Calculated properties

[ωB97X-D3(BJ)] the gas-phase oxidative addition Rh(CH2CHCH2)(CO)2 + H2 → RhH2(CH2CHCH2)(CO)2: molar entropy of the transition structure for elementary step 1 of 2 on the singlet PES relative to the separated reactants (298 K, 1 bar) = -116.7 J/(mol K), ΔZPVE (TS minus isolated reactants, singlet PES, step 1 of 2) = 10.1 kJ mol⁻¹
[ωB97X-D3(BJ)] the gas-phase oxidative addition Co(CO)3 + H2 → CoH2(CO)3: transition-state entropy at 298 K and 1 bar (relative to the separated reactants, doublet path, step 2 of 2) = -113.4 J/(mol K), zero-point contribution to the transition-state enthalpy (relative to the separated reactants, doublet path, step 2 of 2) = 8.7 kJ/mol
[ωB97X-D3(BJ)] the gas-phase insertion SiH2(CH3)2 + SiH2 → CH3SiH(CH3)SiH3: molar entropy of the transition structure for elementary step 2 of 2 on the singlet PES relative to the separated reactants (298 K, 1 bar) = -150.3 J/(mol K), ΔZPVE (TS minus isolated reactants, singlet PES, step 2 of 2) = 8.7 kJ mol⁻¹
[ωB97X-D3(BJ)] the gas-phase ligand exchange Nb(CH3O)5 + SiH2Cl2 → Nb(CH3O)4Cl + SiH2ClOCH3: molar entropy of the transition structure for elementary step 1 of 2 on the singlet PES relative to the separated reactants (298 K, 1 bar) = -200.6 J/(mol K), ΔZPVE (TS minus isolated reactants, singlet PES, step 1 of 2) = 6.0 kJ mol⁻¹
[ωB97X-D3(BJ)] gas-phase reaction Hf(MeCp)2(CH3)2 + HOSiH2OSiH2OH → Hf(OSiH2OSiH2OH)(MeCp)(CH3)2 + MeCpH, path: direct proton transfer from the second OH; second reactant: a molecular model of a pair of neighbouring silanols; surface modeled: silica; MeCpH: 1-methylcyclopentadiene: molar entropy of the transition structure for elementary step 2 of 2 on the singlet PES relative to the separated reactants (298 K, 1 bar) = -183.8 J/(mol K), ΔZPVE (TS minus isolated reactants, singlet PES, step 2 of 2) = -7.5 kJ mol⁻¹
[ωB97X-D3(BJ)] insertion RhCl(CO)2(g) + SiF2(g) → Rh(SiClF2)(CO)2(g): molar entropy of the transition structure for elementary step 2 of 2 on the singlet PES relative to the separated reactants (298 K, 1 bar) = -176.1 J/(mol K), ΔZPVE (TS minus isolated reactants, singlet PES, step 2 of 2) = 4.3 kJ mol⁻¹
[ωB97X-D3(BJ)] the gas-phase oxidative addition Rh(acac) + SiH2Cl2 → RhH(SiHCl2)(acac), acac: acetylacetonate (remark: a ground state's spin is unsure): molar entropy of the transition structure for elementary step 2 of 2 on the singlet PES relative to the separated reactants (298 K, 1 bar) = -205.7 J/(mol K), ΔZPVE (TS minus isolated reactants, singlet PES, step 2 of 2) = 7.2 kJ mol⁻¹
[ωB97X-D3(BJ)] gas-phase ligand exchange Pt(acac)2 + Al(CH3)3 → Pt(acac)(CH3) + Al(acac)(CH3)2, acac: acetylacetonate: transition-state entropy at 298 K and 1 bar (relative to the separated reactants, singlet path) = -188.0 J/(mol K), zero-point contribution to the transition-state enthalpy (relative to the separated reactants, singlet path) = 5.9 kJ/mol
[ωB97X-D3(BJ)] protonolysis channel of the gas-phase PtCl2(CO)2 + CH3CH(CH3)OH reaction leading to Pt(CH3CH(CH3)O)Cl(CO)2 + HCl: molar entropy of the transition structure for elementary step 2 of 2 on the singlet PES relative to the separated reactants (298 K, 1 bar) = -176.5 J/(mol K), ΔZPVE (TS minus isolated reactants, singlet PES, step 2 of 2) = -7.8 kJ mol⁻¹
[ωB97X-D3(BJ)] reaction IrF6(g) + SiH3N(CH3)2(g) → Ir(N(CH3)2)F5(g) + SiH3F(g) (ligand exchange): transition-state entropy at 298 K and 1 bar (relative to the separated reactants, doublet path) = -194.5 J/(mol K), zero-point contribution to the transition-state enthalpy (relative to the separated reactants, doublet path) = 9.7 kJ/mol
[ωB97X-D3(BJ)] gas-phase reaction of Co(CH2CHCH2)(CO)2 with H2 giving the oxidative-addition product CoH2(CH2CHCH2)(CO)2: molar entropy of the transition structure for elementary step 1 of 2 on the singlet PES relative to the separated reactants (298 K, 1 bar) = -84.5 J/(mol K), ΔZPVE (TS minus isolated reactants, singlet PES, step 1 of 2) = 4.5 kJ mol⁻¹
[ωB97X-D3(BJ)] gas-phase protolysis Ru(EtCp)(dmpd) + HI → Ru(EtCp)I + Hdmpd, Hdmpd: 2,4-dimethyl-1,3-pentadiene, dmpd: 2,4-dimethylpentadienyl: molar entropy of the transition structure for elementary step 2 of 2 on the singlet PES relative to the separated reactants (298 K, 1 bar) = -154.1 J/(mol K), ΔZPVE (TS minus isolated reactants, singlet PES, step 2 of 2) = 15.3 kJ mol⁻¹